{"formula": "gaseous CrBr4", "case": "name: chromium tetrabromide", "xc": "ωB97M-V without VV10//ωB97X-D3(BJ)", "remark": "not checked against measurements", "mean static electronic polarizability [Å³]": 19.3}